First-principles data

G0W0 with the Bethe-Salpeter equation (from r2SCAN) run on SrSn2O3 (space group Pcca) (remark: estimated for the indirect exciton, with the direct one at 3.34 eV) finished: computed optical gap by G0W0 and the Bethe-Salpeter equation = 3.16 eV
r2SCAN with the RPA's correction run on CaPd3Ga2 (space group P6/mmm, #191), neutral V(Ga) finished: energy of a vacancy of Ga with the RPA's correction = 2.22 eV
r2SCAN+rVV10 run on TlSn4S8 (space group C2/m, #12) finished: formation energy = -0.48 eV per atom
RPBE run on LaCu5Si3(113) surface (space group Cmcm, #63) finished: adsorption energy of N by RPBE = -0.34 eV